Crystal & Space group & Method & Result \\
\hline
Zr3SeS2 & R32 & DFT (r2SCAN) & ρ 6.184 g/cc; average nearest-neighbour interatomic distance 2.665 angstrom; a 6.060 angstrom; lattice constant c 10.56 angstrom; average distance from S to its 6 nearest neighbors 2.671 angstrom; average distance from Se to its 6 nearest neighbors 2.695 angstrom \\
MgRh2PdB & P4/mmm & DFT (r2SCAN) & ρ 8.386 g/cc; average nearest-neighbour interatomic distance 2.215 angstrom; a 4.082 angstrom; lattice constant c 4.128 angstrom; mean distance d_avg of the 2 nearest atoms from the Pd site 2.064 angstrom \\